Computed values

DD-RSH-CAM run on wurtzite CdS [P63mc], Sn on S's site (remark: this charge state isn't settled) finished: nearest-neighbour distance dNN of Sn (neighbour: S), charge +4 = 2.60 Å, Sn dopant offset from the lattice site at q = +4 = 1.81 Å, nearest-neighbour distance dNN of Sn (neighbour: S), charge +2 = 2.51 Å, Sn dopant offset from the lattice site at q = +2 = 2.19 Å, nearest-neighbour distance dNN of Sn (neighbour: Cd), charge +1 = 2.93 Å, Sn dopant offset from the lattice site at q = +1 = 0.05 Å
r2SCAN+rVV10 run on 2H-MoS2 [P63/mmc], Sn on Mo's site (remark: this charge state isn't settled) finished: nearest-neighbour distance dNN of Sn (neighbour: S), charge 0 = 2.52 Å, Sn dopant offset from the lattice site at q = 0 = 0.04 Å